Task: estimate the MACE-MPA-0 (machine-learned potential) result for the (11-20) surface of AlInCO (space group P3m1) (8.7 Å film).
Answer: surface energy γ 0.03 J m⁻²

Task: estimate the PET-OMAD-S (machine-learned potential) result for the (11-20) surface of RuIr (space group P-6m2) (9.6 Å film).
Answer: surface energy γ 3.54 J m⁻²

Task: estimate the GGA-PBE result for the (100) surface of SrRu2As2 (space group I4/mmm) (6.2 Å film) (remark: doubtful: it includes the strain energy of another functional's geometry).
Answer: surface energy γ 1.40 J m⁻²

Task: estimate the PET-OMat-S (machine-learned potential) result for the (110) surface of WMoN2 (space group I4mm) (4.0 Å film).
Answer: surface energy γ 1.66 J m⁻²

Task: estimate the SevenNet-0+D3(BJ) (machine-learned potential) result for a tetragonal O6SnSr2Ti(1 0 0) slab (space group No. 87) (thickness t = 8.4 Å).
Answer: surface energy γ 1.31 J m⁻²

Q: What does GGA-PBE give for a rhombohedral AlAs2B(11-20) slab (space group No. 160) (thickness t = 12.8 Å) (remark: doubtful: it includes the strain energy of another functional's geometry)?
A: The surface energy γ is 0.43 J m⁻².

As measured, Pb (Fm-3m) has a mean surface energy of 0.56 J/m² (generally measured just below melting point).
Task: estimate the PW91 result for a fcc elemental lead(0 0 1) slab (thickness t = 9.8 Å) (remark: doubtful: it includes the strain energy of another functional's geometry).
Answer: surface energy γ 0.27 J m⁻²

Task: estimate the GGA-PBE result for a monoclinic MoSi6W2(1 0 0) slab (space group No. 12) (thickness t = 5.9 Å).
Answer: surface energy γ 2.38 J m⁻²

Q: What does SCAN give for a rhombohedral BrCdNZn(11-20) slab (space group No. 160) (thickness t = 5.2 Å) (remark: doubtful: it includes the strain energy of another functional's geometry)?
A: The surface energy γ is 0.32 J m⁻².

Q: What does WC give for a tetragonal Al2CoNi(1 1 0) slab (space group No. 123) (thickness t = 6.1 Å) (remark: doubtful: it includes the strain energy of another functional's geometry)?
A: The surface energy γ is 2.01 J m⁻².

Task: estimate the GGA-PBEsol result for a rhombohedral AuCd(11-20) slab (space group No. 166) (thickness t = 10.5 Å).
Answer: surface energy γ 0.90 J m⁻²

Q: What does r²SCAN give for a monoclinic CoIr2(0 0 1) slab (space group No. 15) (thickness t = 10.8 Å) (remark: doubtful: it includes the strain energy of another functional's geometry)?
A: The surface energy γ is 2.16 J m⁻².

Q: What does MACE-MPA-0 (machine-learned potential) give for a tetragonal MnPV(1 0 0) slab (space group No. 129) (thickness t = 6.9 Å)?
A: The surface energy γ is 1.92 J m⁻².

Q: What does GGA-PBE give for the (0001) surface of rhombohedral Sb (space group R-3m) (14.7 Å film) (remark: doubtful: it includes the strain energy of another functional's geometry)?
A: The surface energy γ is 0.12 J m⁻².

Experimentally, Co (phase not stated) has a mean surface energy of 2.282 J/m² (high temperature, printed temperature unit doubtful).
Task: estimate the GGA-PBEsol result for a dhcp cobalt metal(0001) slab (space group No. 194) (thickness t = 14.1 Å) (remark: doubtful: it includes the strain energy of another functional's geometry).
Answer: surface energy γ 2.46 J m⁻²

Q: What does GGA-PBEsol give for the (010) surface of Ta2VC3 (space group C2/c) (13.9 Å film)?
A: The surface energy γ is 3.35 J m⁻².

Q: What does AM05 give for a marcasite-type osmium diphosphide(0 1 0) slab (thickness t = 14.7 Å) (remark: doubtful: it includes the strain energy of another functional's geometry)?
A: The surface energy γ is 2.16 J m⁻².

Task: estimate the SevenNet-0 (machine-learned potential) result for the (010) surface of Ta2AsP (space group Imm2) (3.4 Å film).
Answer: surface energy γ 1.54 J m⁻²

Q: What does CHGNet 0.3.0 (machine-learned potential) give for a rhombohedral NiPd(10-10) slab (space group No. 166) (thickness t = 5.3 Å)?
A: The surface energy γ is 1.38 J m⁻².

Task: estimate the PET-MAD-S 1.6 (machine-learned potential) result for the (100) surface of Hf3Zr2N5 (space group C2/m) (9.3 Å film).
Answer: surface energy γ 2.62 J m⁻²

Q: What does r2SCAN+rVV10 give for a marcasite-type copper diselenide(0 1 0) slab (thickness t = 18.7 Å) (remark: doubtful: it includes the strain energy of another functional's geometry)?
A: The surface energy γ is 0.44 J m⁻².

Q: What does PET-OMAD-S (machine-learned potential) give for a monoclinic GeSiZr2(0 1 0) slab (space group No. 11) (thickness t = 3.9 Å)?
A: The surface energy γ is 1.87 J m⁻².

Task: estimate the GGA-PBE result for an orthorhombic O4SiSn(1 0 0) slab (space group No. 31) (thickness t = 6.0 Å).
Answer: surface energy γ 0.52 J m⁻²

Task: estimate the PET-MAD-S 1.6 (machine-learned potential) result for an orthorhombic zinc tin nitride(1 0 0) slab (space group No. 29) (thickness t = 5.9 Å).
Answer: surface energy γ 1.26 J m⁻²

Task: estimate the GGA-PBEsol result for a rhombohedral CSi6Sn(11-20) slab (space group No. 160) (thickness t = 3.7 Å).
Answer: surface energy γ 0.92 J m⁻²

Measurements on In (phase not stated) find a mean surface energy of 0.674 J/m² (high temperature, printed temperature unit doubtful).
Task: estimate the SevenNet-0 (machine-learned potential) result for a bcc indium metal(1 1 0) slab (thickness t = 5.4 Å).
Answer: surface energy γ 0.23 J m⁻²

Task: estimate the LAK result for a monoclinic InO3Sc(1 0 0) slab (space group No. 12) (thickness t = 11.5 Å) (remark: doubtful: it includes the strain energy of another functional's geometry).
Answer: surface energy γ 0.98 J m⁻²

In experiments on Zr (α (hcp), P63/mmc), the mean surface energy is 1.9 J/m².
Q: What does WC give for the (0001) surface of alpha-Zr (space group P63/mmc) (10.2 Å film) (remark: doubtful: it includes the strain energy of another functional's geometry)?
A: The surface energy γ is 1.78 J m⁻².

Q: What does GGA-PBEsol give for a NaCl-type silver monochloride(1 1 0) slab (thickness t = 21.2 Å)?
A: The surface energy γ is 0.38 J m⁻².

Q: What does AM05 give for the (110) surface of thortveitite (Sc2Si2O7) (space group C2/m) (10.1 Å film) (remark: doubtful: it includes the strain energy of another functional's geometry)?
A: The surface energy γ is 0.93 J m⁻².

Measurements on Mo (Im-3m) find a mean surface energy of 1.96 J/m² (at melting point).
Task: estimate the GGA-PBE result for a body-centered cubic molybdenum(0 0 1) slab (thickness t = 6.3 Å) (remark: doubtful: it includes the strain energy of another functional's geometry).
Answer: surface energy γ 3.23 J m⁻²

Q: What does DFT-LDA give for a tetragonal Ge3Pb2Sn(1 0 0) slab (space group No. 119) (thickness t = 4.5 Å) (remark: doubtful: it includes the strain energy of another functional's geometry)?
A: The surface energy γ is 0.62 J m⁻².